## AgAlCu2(100) slab (No. 59), t_film = 6.4 Å
r2SCAN results
WF: 4.75 eV

## AuCu2Sn3(10-10) slab (No. 164), t_film = 3.6 Å
PBEsol results
WF: 4.42 eV

## NbTaW2(110) slab (No. 123), t_film = 9.1 Å
PBEsol results
WF: 4.76 eV

## CaInPdPt(110) slab (No. 216), t_film = 9.4 Å
HSE06 results
remark: doubtful
WF: 3.11 eV

## Ti3Pd3Ge2Si (P-62m), (10-10) surface, 5.7 Å film
r2SCAN results
WF: 3.78 eV

## Fe2Si2Th(100) slab (No. 139), t_film = 6.0 Å
PBEsol results
WF: 4.17 eV

## GaInS2(100) slab (No. 15), t_film = 11.7 Å
PBEsol results
WF: 5.12 eV

## MgSbZr, (100)-oriented film, thickness: approx. 11 Å, indexing: ordered cell, substitution: Zn for outermost Mg
HSEsol results
WF: 4.02 eV

## AgAuZr2(110) slab (No. 123), t_film = 4.3 Å
WC results
WF: 3.73 eV

## La2Y2Ge2O (I4/mmm), (100) surface, 6.8 Å film
r2SCAN results
WF: 3.13 eV

## In2Rh(10-10) slab (No. 189), t_film = 6.4 Å
r2SCAN results
WF: 4.38 eV

## NbO4V(001) slab (No. 13), t_film = 5.0 Å
PBEsol results
WF: 4.50 eV

## Hf2Ni2Zn3(100) slab (No. 12), t_film = 4.1 Å
HSE06 results
WF: 3.61 eV

## A15 elemental chromium(001) slab, t_film = 12.9 Å
LDA results
WF: 5.08 eV
measured: Cr (Im-3m): work function = 4.6 eV (clean surface)

## Ag8AuPt2(001) slab (No. 12), t_film = 6.1 Å
r2SCAN results
WF: 4.50 eV

## InSSc2(11-20) slab (No. 166), t_film = 5.3 Å
LDA results
WF: 3.55 eV

## AgPd2Sb, (110)-oriented film, thickness: approx. 9 Å, indexing: ordered cell, substitution: Li for outermost Ag
HSE06 results
WF: 4.20 eV

## AgCuNiSn (R-3m), (10-10) surface, 3.8 Å film
HSE06 results
WF: 3.93 eV

## YRu4P2 (P42/mnm), (001) surface, 3.7 Å film
HSE06 results
WF: 4.29 eV

## HfFe4Ge2 (P42/mnm), (100) surface, 6.9 Å film
r2SCAN+rVV10 results
WF: 4.60 eV

## Co3Ni6Pd(010) slab (No. 11), t_film = 7.0 Å
r2SCAN results
WF: 4.69 eV

## LaZrPd2, (110) film, about 7 Å thick (on the ordered crystal's own axes)
SCAN+rVV10 results
WF: 3.15 eV

## MgRuO4, (001) film, about 8 Å thick ({101} on the underlying tetragonal axes)
LDA results
WF: 5.80 eV

## Ge3La2O2Sc4(101) slab (No. 139), t_film = 8.4 Å
HSE12s results
WF: 2.63 eV